{"formula": "La3LuS4SeTe", "sg": "P1, no. 1", "xc": "DFT-PBEsol", "bulk modulus B_0 [GPa]": 42}
{"formula": "C3NbTaV", "sg": "P-3m1, no. 164", "xc": "DFT-HSE06", "bulk modulus B_0 [GPa]": 336}
{"formula": "La2SSe2", "sg": "Immm, no. 71", "xc": "DFT-PBEsol", "bulk modulus B_0 [GPa]": 45}
{"formula": "AsBCa3O3", "sg": "P63/mmc, no. 194", "xc": "DFT-PBEsol", "bulk modulus B_0 [GPa]": 68}
{"formula": "MgNaSb", "sg": "F-43m, no. 216", "xc": "DFT (LDA)", "bulk modulus B_0 [GPa]": 37}
{"formula": "ordered Au2Sn0.5Si0.5S3", "sg": "Cm, no. 8", "xc": "DFT-PBEsol", "bulk modulus B_0 [GPa]": 12}
{"formula": "As2S5", "sg": "Fdd2", "xc": "DFT-PBEsol", "bulk modulus B_0 [GPa]": 8}
{"formula": "Ga2InSb3", "sg": "Pmm2, no. 25", "xc": "DFT-PBEsol", "bulk modulus B_0 [GPa]": 48}
{"formula": "Mg2O4Pt", "sg": "Cmmm, no. 65", "xc": "DFT-PBEsol", "bulk modulus B_0 [GPa]": 115}
{"formula": "ordered Zr2Se0.5S0.5", "sg": "C2/m, no. 12", "xc": "PET-MAD-S 1.6 (machine-learned potential)", "bulk modulus B_0 [GPa]": 106}
{"formula": "V2Cr3", "sg": "I4/mmm", "xc": "DFT-PBEsol", "bulk modulus B_0 [GPa]": 248}
{"formula": "Br2I2In2Pb", "sg": "C2/m, no. 12", "xc": "DFT-r2SCAN", "bulk modulus B_0 [GPa]": 15}
{"formula": "Si13C", "sg": "I-4m2", "xc": "PET-OMat-S (machine-learned potential)", "bulk modulus B_0 [GPa]": 95}
{"formula": "Ag2Al2Sr", "sg": "I4/mmm, no. 139", "xc": "DFT-PBEsol", "bulk modulus B_0 [GPa]": 63}
{"formula": "MgHg3Se4", "sg": "Pm-3m", "xc": "PET-OMat-S (machine-learned potential)", "bulk modulus B_0 [GPa]": 57}
{"formula": "defect chalcopyrite Al2Se4Zn", "measured": "bulk modulus = 43.7 GPa (defect chalcopyrite, second-order Birch-Murnaghan fit, high-pressure X-ray diffraction)", "xc": "PET-OMAD-S (machine-learned potential)", "bulk modulus B_0 [GPa]": 41}
{"formula": "Be7MgS5Se3", "sg": "P3m1, no. 156", "xc": "PET-OMat-S+D3(BJ) (machine-learned potential)", "bulk modulus B_0 [GPa]": 85}
{"formula": "Hf6MoPd3W2", "sg": "Cmmm, no. 65", "xc": "DFT-PBEsol", "remark": "doubtful: it relaxed to a cell whose proportions differ from the given one's by over 8%", "bulk modulus B_0 [GPa]": 173}
{"formula": "TiNb5", "sg": "P-6m2", "xc": "HISS", "bulk modulus B_0 [GPa]": 166}
{"formula": "ClSSrTl", "sg": "R3m, no. 160", "xc": "DFT-PBEsol", "bulk modulus B_0 [GPa]": 21}
{"formula": "GaOSc3", "sg": "Pm-3m, no. 221", "xc": "SevenNet-l3i5 (machine-learned potential)", "bulk modulus B_0 [GPa]": 68}
{"formula": "ordered MgSn0.5Ge0.5O3", "sg": "R3, no. 146", "xc": "rigid-ion Morse (force field)", "bulk modulus B_0 [GPa]": 165}
{"formula": "AsBi4GaIn4", "sg": "R3m, no. 160", "xc": "PET-OMat-S (machine-learned potential)", "bulk modulus B_0 [GPa]": 33}
{"formula": "P2ScTa", "sg": "P4/mmm, no. 123", "xc": "DFT-HSE06", "bulk modulus B_0 [GPa]": 152}
{"formula": "Ag2CdGeS3Se", "sg": "Cm, no. 8", "xc": "DFT-PBEsol", "bulk modulus B_0 [GPa]": 62}
{"formula": "ordered Ba0.125Sr0.875Ge2", "sg": "Pm, no. 6", "xc": "PET-OMat-S (machine-learned potential)", "bulk modulus B_0 [GPa]": 31}
{"formula": "CuHfSn", "sg": "P-6m2, no. 187", "xc": "DFT-PBEsol", "bulk modulus B_0 [GPa]": 125}
{"formula": "AlP", "sg": "Cmc21, no. 36", "measured": "AlP (F-43m): bulk modulus = 95 GPa", "xc": "DFT-PBEsol", "bulk modulus B_0 [GPa]": 87}
{"formula": "CrAgTe4", "sg": "P2/m", "xc": "DFT-PBEsol", "remark": "not the ground state", "bulk modulus B_0 [GPa]": 36}
{"formula": "CSnSr", "sg": "P4/nmm, no. 129", "xc": "DFT-HSE06", "bulk modulus B_0 [GPa]": 47}
{"formula": "ordered RaBa1.5Sr0.5Se3", "sg": "Cm, no. 8", "xc": "DFT-PBEsol", "remark": "doubtful: it relaxed to a cell whose proportions differ from the given one's by over 8%", "bulk modulus B_0 [GPa]": 40}
{"formula": "IrSnV", "sg": "F-43m, no. 216", "xc": "DFT-PBEsol", "bulk modulus B_0 [GPa]": 182}